DFT results

The reaction O-H* + HfCp(NMe2)3 → O-Hf(C5H5)(NMe2)2* + HNMe2 (HfCp(NMe2)3 = (cyclopentadienyl)tris(dimethylamido)hafnium) at a full inhibitor layer of trimethoxy(phenyl)silane (bound by SiPh(OMe)3 + H* → SiC8H11O2* + CH4O; 2.5 per nm²), less one molecule per cell, on a-HfO₂ slab with 6.7 surface OH per nm² (1.19 nm² supercell, gas pressure 10 Pa) was studied in transition-state theory on optB88-vdW//r2SCAN+rVV10 (remark: not checked against measurements; a surface atom is drawn up, over an unknown barrier; an unconfirmed saddle; one patch of a glass that a learned potential made; the reference layer relaxed to a lower form; the top may be a constrained point on the way into the layer; with estimated vibrations), where its log10 of the net rate per site in s⁻¹ at 150 °C, ignoring competing reactions equals -5.1, its log10 of the net rate per site in s⁻¹ at 250 °C, ignoring competing reactions equals -4.7 and its log10 of the net rate per site in s⁻¹ at 350 °C, ignoring competing reactions equals -4.6.